First-principles data

We ran RPBE//rev-vdW-DF2 on the reaction CH3CH(CH3)OH* → CH3CH(CH2)OH* + H* on Rh(111) precovered with 1.9 acac per nm² (1.57 nm² cell, acac: acetylacetonate) (remark: the reactant is unbound in this method, so this means little) and found that its intrinsic activation energy of the surface step, from the adsorbed reactant is 0.97 eV.
We ran RPBE//rev-vdW-DF2 on the elementary step Mo(acac)3* → Mo(CH3C(O)CC(CH3)O)(acac)2* + H* on Mo(110) with 11.4 Si nm⁻² preadsorbed (1.75 nm² cell, acac: acetylacetonate) (remark: the reactant is unbound in this method, so this means little) and found that its intrinsic activation energy of the surface step, from the adsorbed reactant is 0.75 eV.
We ran rev-vdW-DF2 on the elementary step cyclo[C(O)CCHCHCHCH]* → cyclo[CCCHCHCHCH]* + O* on the Ir(100) surface (remark: this method missed its lab check) and found that its intrinsic activation energy of the surface step, from the adsorbed reactant is 1.33 eV.